Calculated properties

Compound & System & Functional & Interatomic distance r(Hf-O) for the bond to the departing group [Å] & Unsigned wavenumber of the imaginary mode [cm⁻¹] & Hafnium–fluorine separation along the forming bond [Å] & Angle between the incoming and leaving groups at the reaction center [°] \\
\hline
first transition state in the aqueous cleavage of the Hf-O bond of Hf(OH)3-OSi(OH)3 (a cluster model of a silicate of Hf) by HF2⁻ & 3 further explicit waters, etchant at 1 mol/L, a path on which the metal first binds the new group; at this point: Hf-F forms & B3LYP-D4/C-PCM & 2.037 & 108 & 2.872 & 77 \\